Crystal; Symmetry; Theory; Fe local moment (4f moments not included) [μB]; Si local moment (4f moments not included) [μB]
tetragonal TmFe2Si2; I4/mmm; DFT (r2SCAN); 2.56; -0.06